Simulation summary

CN adlayer on the Al/Cu-terminated (101) surface of θ-CuAl2, A = 1.41 nm² by RPBE//rev-vdW-DF2 (remark: not checked against measurements; the surface itself rearranges; lies above a mixture of thinner and denser layers in rev-vdW-DF2) => mean formation energy per adsorbate (2.8 per nm², against CH4(g), NH3(g) and H2(g)) 2.79 eV
I adatom overlayer on Al/Ru-terminated RuAl(110), A = 1.01 nm² by RPBE//rev-vdW-DF2 (remark: not checked against measurements) => mean formation energy per adsorbate (6.9 per nm², against I2(g)) -1.22 eV, mean formation energy per adsorbate (7.9 per nm², against I2(g)) -1.05 eV, mean formation energy per adsorbate (8.9 per nm², against I2(g)) -0.72 eV
C5H4Et adsorbed on Ir(100), A = 1.19 nm² by optB88-vdW//rev-vdW-DF2 (remark: not checked against measurements; a forced packing, past saturation) => mean formation energy per adsorbate (4.2 per nm², against CH4(g) and H2(g)) 5.60 eV
adlayer of Me-amd on Al/Cu-terminated η2-CuAl(001) (axes b < c < a), 1.23 nm² cell, Me-amd: N,N'-dimethylacetamidinate by RPBE//rev-vdW-DF2 (remark: not checked against measurements) => mean formation energy per adsorbate (0.8 per nm², against CH4(g), NH3(g) and H2(g)) 3.91 eV, mean formation energy per adsorbate (1.6 per nm², against CH4(g), NH3(g) and H2(g)) 4.14 eV, mean formation energy per adsorbate (2.4 per nm², against CH4(g), NH3(g) and H2(g)) 4.31 eV, mean formation energy per adsorbate (3.2 per nm², against CH4(g), NH3(g) and H2(g)) 4.68 eV, mean formation energy per adsorbate (4.1 per nm², against CH4(g), NH3(g) and H2(g)) 5.45 eV